{"formula": "Ba2AuAs", "sg": "Fm-3m", "case": "hole transport", "xc": "HSE06 with spin–orbit coupling", "peak τ-scaled power factor σS²/τ at 300 K [×10¹⁰ W/(m K² s)]": 38, "peak τ-scaled power factor σS²/τ at 600 K [×10¹⁰ W/(m K² s)]": 99, "peak τ-scaled power factor σS²/τ at 900 K [×10¹⁰ W/(m K² s)]": 150}
{"formula": "KLiPO3F·H2O", "sg": "P21/c", "case": "hole transport", "xc": "r2SCAN with spin–orbit coupling", "remark": "The holes are so heavy that they may hop rather than move in bands, which the calculation assumes", "peak τ-scaled power factor σS²/τ at 300 K [×10¹⁰ W/(m K² s)]": 1.9, "peak τ-scaled power factor σS²/τ at 600 K [×10¹⁰ W/(m K² s)]": 1.5, "peak τ-scaled power factor σS²/τ at 900 K [×10¹⁰ W/(m K² s)]": 1.3}